MgNiIrZn (F-43m, #216) by r2SCAN -> reflectance (450 nm) 57 %, reflectance (550 nm) 59 %, reflectance (633 nm) 62 %, reflectance (650 nm) 63 %
Ba2ScInTe5 (Cmc21, #36) by r2SCAN+rVV10 -> volume 35.2 Å³/atom
ThCu2P2 (P-3m1, #164) by GW (G0W0@HSE06) -> quasiparticle weight at valence top 0.76, quasiparticle weight at conduction bottom 0.78
Ga2Se3 (P21/c) by r2SCAN+rVV10 -> mean Bader charge (Ga) 1.06 e, mean Bader charge (Se) -0.70 e
BaPdPtZn (R3m) by r2SCAN -> mean Bader charge (Ba) 1.28 e, mean Bader charge (Pd) -0.56 e, mean Bader charge (Pt) -1.02 e, mean Bader charge (Zn) 0.30 e
WMo14Cr (P4/mmm, #123) by r2SCAN -> log moment slope with log volume 12.6, hydrostatic bulk modulus 260 GPa
Ta3Au (P4/mmm, #123) by r2SCAN -> interband ε2 (3 eV) 15, interband ε2 (5 eV) 13
LaPS4 (P21/m, #11) by r2SCAN+rVV10 shifted to the HSE06 gap -> onset of direct absorption at 1 per μm 3.64 eV, calculated onset above band gap 0.56 eV, onset of direct absorption at 10 per μm 4.08 eV, direct absorption at 589 nm 0.00 per μm, efficiency of an ideal solar cell 0.5 μm thick by direct absorption 1.2 %
K2CaSnBr6 (R3) by r2SCAN+rVV10 -> energy of formation -1.71 eV/atom
C4H4Mn3O10P2 (P-1, #2) by r2SCAN+U+rVV10 -> bulk over shear modulus 2.27, longitudinal sound speed 5.17 km/s, transverse sound speed 2.72 km/s, mean sound speed 3.04 km/s, Debye temperature 412 K, minimum lattice thermal conductivity 1.2 W/(m K)
SrInAl (Ima2) by r2SCAN (remark: metallic, and in good metals electrons carry most of the heat) -> bulk over shear modulus 1.44, longitudinal sound speed 4.26 km/s, transverse sound speed 2.55 km/s, mean sound speed 2.83 km/s, Debye temperature 279 K, minimum lattice thermal conductivity 0.57 W/(m K)
Y5Sb4As (I4/mmm) by r2SCAN+rVV10 -> volume 28.6 Å³/atom
2H-NbS2 by r2SCAN+rVV10 -> energy of formation -1.15 eV/atom; vs experiment: NbS2 (phase not stated): formation enthalpy = -356 kJ/mol, or -1.23 eV/atom (298.15 K)
PdCu2Au3In3 (P-62m, #189) by r2SCAN -> width of hyperbolic range 0.00 eV, mean interband ε2 from 800 to 2500 nm 47
Cu2VS4 (P-42m, #111) by r2SCAN+rVV10 -> bulk modulus 29 GPa
Bi2S3 (C2/m, #12) by r2SCAN+rVV10 -> elastic constant (C44) 12.1 GPa, elastic constant (C55) 17.3 GPa, elastic constant (C66) 23.1 GPa, elastic constant (C15) 5.3 GPa, elastic constant (C25) -2.4 GPa, elastic constant (C35) -5.8 GPa